Formula; Space group; Functional; Result; observed
orthorhombic PbS; Pnma; r2SCAN+rVV10; calculated least direct gap 1.21 eV; PbS (rocksalt, Fm-3m): smallest direct gap 0.41 eV (300 K)
BaCdTi2O6; R3; r2SCANh; "calculated least direct gap 3.87 eV; density 6.04 g/cm³"; -